one Ca adatom on free-standing monolayer 1H-MoS2 with three vacant S columns around one ring, where the adatom comes to rest / r2SCAN+rVV10 (remark: this method missed its lab check) / atom-to-midplane distance of the sheet 2.64 Å
isolated Zr atom on substrate-free 1T-PtSe2 single layer with a cross-layer Se vacancy pair on nearest-neighbour top and bottom sites, transition state for permeation through the layer / r2SCAN+rVV10 / atom-to-midplane distance of the sheet 0.38 Å / net Bader charge of Zr 1.87 e / local magnetic moment on the Zr atom from Hirshfeld partitioning 0.15 μ_B / M_tot 2 μ_B / shortest Zr–Pt interatomic distance 2.42 Å / shortest Zr–Se interatomic distance 2.60 Å